DFT results

| crystal | space group | system | theory | remark | magnetic moment [Bohr magnetons per atom] |
|---|---|---|---|---|---|
| Ti3Au5 | P4/mmm | - | WC | - | 0.14 |
| orthorhombic La<sub>2</sub>Co<sub>4</sub>SiGeN<sub>2</sub> | Amm2, no. 38 | ferromagnetic | GGA-PBEsol | - | 0.14 |
| tetragonal MnPd<sub>5</sub>Si | P4/mmm, no. 123 | (001) biaxial strain, ε = +1.2% | GGA-PBEsol | - | 0.57 |
| cubic VGaF<sub>3</sub> | Pm-3m, no. 221 | (001) biaxial strain, ε = -1% | r²SCAN | - | 0.00 |
| tetragonal Ag<sub>2</sub>CoSiTe<sub>4</sub> | I-42m, no. 121 | (001) biaxial strain, ε = +2.4% | mBEEF | - | 0.37 |
| tetragonal CaCoNiGe<sub>2</sub> | I-4m2, no. 119 | (001) biaxial strain, ε = -1% | DFT-LDA | - | 0.00 |
| tetragonal RuNi<sub>2</sub>Pt<sub>2</sub>Pd | P4/mmm, no. 123 | (001) biaxial strain, ε = -2% | HSE | - | 0.53 |
| MoMnSe4 | C2/m | on the lattice of CrMnSe4 | r²SCAN+rVV10 | - | 0.78 |
| W3VS6Se2 | P3m1 | at 4 GPa | DFT-LDA | - | 0.03 |
| orthorhombic MnNi<sub>5</sub>Ga<sub>6</sub> | Immm, no. 71 | - | r²SCAN | not the ground state; doubtful: it relaxed to a cell whose proportions differ from the given one's by over 8% | 0.30 |
| NiPt2Cu4 | R3m | - | DFT-LDA | - | 0.09 |
| rhombohedral CrTi<sub>2</sub>HfN<sub>4</sub> | R3m, no. 160 | at 4 GPa | r²SCAN | - | 0.29 |